DFT results

HSE06+D3(BJ) run on MoNbS4 (Amm2) (remark: doubtful: it includes the strain energy of another functional's geometry) finished: energy difference ΔE with respect to the Pmmn ordered configuration = 6.833 meV per atom
PET-OMat-S (machine-learned potential) run on Pt2GeSn (Pmma) finished: energy difference ΔE with respect to the Pmmn ordered configuration = 39.24 meV per atom